Computed values

Task: estimate the r2SCAN meta-GGA result for ordered Ba$_{0.5}$Sr$_{0.5}$Si$_{2}$ [P-3m1, No. 164].
Answer: width of the hyperbolic energy window 0.00 eV, C* (CIE L*C*h) 2, CIE 1976 lightness (L*) 70, CIELAB a* 1, b* color value (+ yellow, − blue) 2 and smallest eigenvalue of the plasma frequency tensor 2.46 eV

Task: estimate the r2SCAN meta-GGA result for Y$_{3}$N$_{2}$ [Pnma, No. 62].
Answer: width of the hyperbolic energy window 0.00 eV, C* (CIE L*C*h) 19, CIE 1976 lightness (L*) 65, CIELAB a* 2, b* color value (+ yellow, − blue) 19 and smallest eigenvalue of the plasma frequency tensor 2.09 eV

Q: What does r2SCAN meta-GGA give for Cu$_{4}$ZnGa$_{4}$Al$_{3}$ [P-43m, No. 215]?
A: The width of the hyperbolic energy window is 0.00 eV, the C* (CIE L*C*h) is 18, the CIE 1976 lightness (L*) is 75, the CIELAB a* is 11, the b* color value (+ yellow, − blue) is -15 and the smallest eigenvalue of the plasma frequency tensor is 7.93 eV.

Task: estimate the r2SCAN meta-GGA result for Ni$_{3}$GeSi$_{5}$ [P3m1, No. 156].
Answer: width of the hyperbolic energy window 0.00 eV, C* (CIE L*C*h) 10, CIE 1976 lightness (L*) 74, CIELAB a* -3, b* color value (+ yellow, − blue) -10 and smallest eigenvalue of the plasma frequency tensor 5.15 eV

Q: What does r2SCAN meta-GGA give for Y$_{8}$CuP$_{5}$S$_{3}$ [P6$_{3}$/mmc, No. 194]?
A: The width of the hyperbolic energy window is 0.00 eV, the C* (CIE L*C*h) is 10, the CIE 1976 lightness (L*) is 54, the CIELAB a* is 3, the b* color value (+ yellow, − blue) is -10 and the smallest eigenvalue of the plasma frequency tensor is 2.06 eV.

Task: estimate the r2SCAN meta-GGA result for Sc$_{2}$SiSe [Cmcm, No. 63].
Answer: width of the hyperbolic energy window 0.00 eV, C* (CIE L*C*h) 5, CIE 1976 lightness (L*) 68, CIELAB a* 4, b* color value (+ yellow, − blue) 3 and smallest eigenvalue of the plasma frequency tensor 2.04 eV

Q: What does r2SCAN meta-GGA give for Ti$_{8}$O$_{5}$N$_{3}$F$_{8}$ [Pmmm, No. 47]?
A: The width of the hyperbolic energy window is 0.45 eV, the C* (CIE L*C*h) is 16, the CIE 1976 lightness (L*) is 46, the CIELAB a* is 13, the b* color value (+ yellow, − blue) is 9 and the smallest eigenvalue of the plasma frequency tensor is 2.31 eV.

Task: estimate the r2SCAN meta-GGA result for YSiI [P-3m1].
Answer: width of the hyperbolic energy window 1.62 eV, C* (CIE L*C*h) 16, CIE 1976 lightness (L*) 66, CIELAB a* 10, b* color value (+ yellow, − blue) 13 and smallest eigenvalue of the plasma frequency tensor 0.41 eV

Q: What does r2SCAN meta-GGA give for LaZnO [R-3m]?
A: The width of the hyperbolic energy window is 0.30 eV, the C* (CIE L*C*h) is 10, the CIE 1976 lightness (L*) is 69, the CIELAB a* is 6, the b* color value (+ yellow, − blue) is 9 and the smallest eigenvalue of the plasma frequency tensor is 0.80 eV.

Task: estimate the r2SCAN meta-GGA result for CoGaGe [F-43m, No. 216].
Answer: width of the hyperbolic energy window 0.00 eV, C* (CIE L*C*h) 1, CIE 1976 lightness (L*) 74, CIELAB a* 0.00, b* color value (+ yellow, − blue) -1 and smallest eigenvalue of the plasma frequency tensor 6.74 eV

Task: estimate the r2SCAN+rVV10 result for BiSb2Te3 [P-3m1].
Answer: width of the hyperbolic energy window 0.00 eV, C* (CIE L*C*h) 2, CIE 1976 lightness (L*) 88, CIELAB a* 0.00, b* color value (+ yellow, − blue) -2 and solar absorptance of a flat surface 34 %

Q: What does r2SCAN meta-GGA give for CaMgSi$_{4}$ [Immm, No. 71]?
A: The width of the hyperbolic energy window is 0.26 eV, the C* (CIE L*C*h) is 5, the CIE 1976 lightness (L*) is 74, the CIELAB a* is 4, the b* color value (+ yellow, − blue) is -3 and the smallest eigenvalue of the plasma frequency tensor is 4.00 eV.

Q: What does r2SCAN meta-GGA give for Mg$_{4}$Cu$_{15}$Ag$_{5}$CdZn$_{15}$ [R-3m, No. 166]?
A: The width of the hyperbolic energy window is 0.00 eV, the C* (CIE L*C*h) is 26, the CIE 1976 lightness (L*) is 79, the CIELAB a* is 26, the b* color value (+ yellow, − blue) is 4 and the smallest eigenvalue of the plasma frequency tensor is 7.97 eV.

Q: What does r2SCAN+rVV10 give for Ag$_{2}$HgGeTeSe$_{3}$ [Cm, No. 8]?
A: The width of the hyperbolic energy window is 0.00 eV, the C* (CIE L*C*h) is 3, the CIE 1976 lightness (L*) is 63, the CIELAB a* is 1, the b* color value (+ yellow, − blue) is 3 and the solar absorptance of a flat surface is 69 %.

Task: estimate the r2SCAN meta-GGA result for HfTaC$_{2}$ [R-3m, No. 166].
Answer: width of the hyperbolic energy window 0.00 eV, C* (CIE L*C*h) 11, CIE 1976 lightness (L*) 58, CIELAB a* 9, b* color value (+ yellow, − blue) -6 and smallest eigenvalue of the plasma frequency tensor 6.35 eV

Q: What does r2SCAN meta-GGA give for U$_{2}$Fe$_{2}$C$_{3}$ [C2/m, No. 12]?
A: The width of the hyperbolic energy window is 0.00 eV, the C* (CIE L*C*h) is 7, the CIE 1976 lightness (L*) is 78, the CIELAB a* is 0.00, the b* color value (+ yellow, − blue) is 7 and the solar absorptance of a flat surface is 42 %.

Q: What does r2SCAN meta-GGA give for CaGeSi [P-6m2]?
A: The width of the hyperbolic energy window is 0.25 eV, the C* (CIE L*C*h) is 4, the CIE 1976 lightness (L*) is 80, the CIELAB a* is 3, the b* color value (+ yellow, − blue) is 3 and the smallest eigenvalue of the plasma frequency tensor is 3.76 eV.

Q: What does r2SCAN+rVV10 give for La$_{8}$Ga$_{7}$Si$_{9}$ [P-6m2, No. 187]?
A: The width of the hyperbolic energy window is 0.00 eV, the C* (CIE L*C*h) is 10, the CIE 1976 lightness (L*) is 75, the CIELAB a* is 4, the b* color value (+ yellow, − blue) is 9 and the smallest eigenvalue of the plasma frequency tensor is 2.53 eV.

Task: estimate the r2SCAN meta-GGA result for Mg$_{17}$Ga$_{12}$ [I-43m, No. 217].
Answer: width of the hyperbolic energy window 0.00 eV, C* (CIE L*C*h) 1, CIE 1976 lightness (L*) 93, CIELAB a* 0.00, b* color value (+ yellow, − blue) -1 and smallest eigenvalue of the plasma frequency tensor 3.98 eV

Task: estimate the r2SCAN meta-GGA result for epsilon-Ti2N [P42/mnm].
Answer: width of the hyperbolic energy window 0.00 eV, C* (CIE L*C*h) 4, CIE 1976 lightness (L*) 76, CIELAB a* -2, b* color value (+ yellow, − blue) 2 and smallest eigenvalue of the plasma frequency tensor 3.14 eV

Q: What does r2SCAN meta-GGA give for Ta6Zn7 [R-3m]?
A: The width of the hyperbolic energy window is 0.00 eV, the C* (CIE L*C*h) is 4, the CIE 1976 lightness (L*) is 78, the CIELAB a* is 1, the b* color value (+ yellow, − blue) is 4 and the smallest eigenvalue of the plasma frequency tensor is 2.15 eV.

Task: estimate the r2SCAN meta-GGA result for Rh$_{2}$Ir [Immm, No. 71].
Answer: width of the hyperbolic energy window 0.00 eV, C* (CIE L*C*h) 3, CIE 1976 lightness (L*) 92, CIELAB a* -1, b* color value (+ yellow, − blue) 2 and smallest eigenvalue of the plasma frequency tensor 8.14 eV

Q: What does r2SCAN+rVV10 give for Ba2BiO [Fd-3m]?
A: The width of the hyperbolic energy window is 0.00 eV, the C* (CIE L*C*h) is 7, the CIE 1976 lightness (L*) is 44, the CIELAB a* is 4, the b* color value (+ yellow, − blue) is -5 and the smallest eigenvalue of the plasma frequency tensor is 1.86 eV.

Task: estimate the r2SCAN meta-GGA result for Ti$_{3}$Ta$_{3}$N$_{7}$ [R3, No. 146].
Answer: width of the hyperbolic energy window 0.00 eV, C* (CIE L*C*h) 22, CIE 1976 lightness (L*) 82, CIELAB a* 1, b* color value (+ yellow, − blue) 22 and smallest eigenvalue of the plasma frequency tensor 1.96 eV

Q: What does r2SCAN meta-GGA give for Mg$_{2}$TiTaWN$_{5}$ [P6$_{3}$mc, No. 186]?
A: The width of the hyperbolic energy window is 0.94 eV, the C* (CIE L*C*h) is 14, the CIE 1976 lightness (L*) is 68, the CIELAB a* is -9, the b* color value (+ yellow, − blue) is 10 and the smallest eigenvalue of the plasma frequency tensor is 0.56 eV.

Task: estimate the r2SCAN meta-GGA result for Hg2In3 [R-3m].
Answer: width of the hyperbolic energy window 0.00 eV, C* (CIE L*C*h) 4, CIE 1976 lightness (L*) 89, CIELAB a* 1, b* color value (+ yellow, − blue) -4 and smallest eigenvalue of the plasma frequency tensor 8.81 eV

Task: estimate the r2SCAN meta-GGA result for L12 Ni$_{3}$Cu.
Answer: width of the hyperbolic energy window 0.00 eV, C* (CIE L*C*h) 4, CIE 1976 lightness (L*) 84, CIELAB a* 2, b* color value (+ yellow, − blue) 4 and smallest eigenvalue of the plasma frequency tensor 6.53 eV

Task: estimate the r2SCAN meta-GGA result for Fe$_{2}$Pd$_{3}$ [Cmcm, No. 63].
Answer: width of the hyperbolic energy window 0.00 eV, C* (CIE L*C*h) 2, CIE 1976 lightness (L*) 80, CIELAB a* 0.00, b* color value (+ yellow, − blue) -2 and smallest eigenvalue of the plasma frequency tensor 5.33 eV

Task: estimate the r2SCAN meta-GGA result for Mg$_{7}$Si$_{2}$B$_{10}$ [Pmn2$_{1}$, No. 31].
Answer: width of the hyperbolic energy window 0.19 eV, C* (CIE L*C*h) 8, CIE 1976 lightness (L*) 74, CIELAB a* 8, b* color value (+ yellow, − blue) 1 and smallest eigenvalue of the plasma frequency tensor 1.59 eV

Q: What does r2SCAN meta-GGA give for hcp Al [P6$_{3}$/mmc, No. 194]?
A: The width of the hyperbolic energy window is 0.00 eV, the C* (CIE L*C*h) is 0.0, the CIE 1976 lightness (L*) is 98, the CIELAB a* is 0.00, the b* color value (+ yellow, − blue) is 0.0 and the smallest eigenvalue of the plasma frequency tensor is 12.44 eV.

Task: estimate the r2SCAN meta-GGA result for K$_{3}$PdAu$_{5}$ [P-3m1, No. 164].
Answer: width of the hyperbolic energy window 0.00 eV, C* (CIE L*C*h) 3, CIE 1976 lightness (L*) 73, CIELAB a* 2, b* color value (+ yellow, − blue) -2 and smallest eigenvalue of the plasma frequency tensor 3.13 eV

Task: estimate the r2SCAN meta-GGA result for BaMg2Cd4 [I4/mmm].
Answer: width of the hyperbolic energy window 0.00 eV, C* (CIE L*C*h) 3, CIE 1976 lightness (L*) 88, CIELAB a* -1, b* color value (+ yellow, − blue) 2 and smallest eigenvalue of the plasma frequency tensor 4.39 eV